Computed values

compound  symmetry  case  theory  theoretical band gap [eV]
orthorhombic Be2AsN3  Cmc21, no. 36  at p = 10 GPa  DD-RSH-CAM  6.1